First-principles data

DFT-PBE predicts that Zn substituting for Li in NaLiAl2O4 (Pc) (1 in 4) has an energy of substitution of 3.5 eV.
DFT-r2SCAN gives In<sub>Cd</sub> in hexagonal cesium cadmium bromide (1/6 substitution) an energy of substitution of 1.0 eV.